crystal  space group  system  functional  remark  result
wurtzite GaN  P63mc  interstitial F, charge -1, C3v symmetry, local vibrational mode: the 2nd highest of 4 found about its light atoms, mostly of atoms other than the defect's F, 2-fold degenerate  PBEsol at r²SCAN's lattice  further local modes may be missing  harmonic frequency 773 cm⁻¹
low-density amorphous InGaZnO4 (5.24 g/cm³)  -  In atom (bonded to 6 O; 3.40 Å from the defect) at an O vacancy holding two H (charge 0; as two H on metals; the missing O was bonded to 1 In, 1 Ga and 1 Zn; nearest metals Ga at 1.7 Å, Zn at 1.8 Å, In at 2.7 Å, Zn at 2.8 Å and In at 3.5 Å)  HSE06 on r²SCAN geometries  such values missed their lab check, which had only other elements; a learned potential made the glass  ¹¹⁵In nuclear quadrupole coupling constant (C_Q) 211 MHz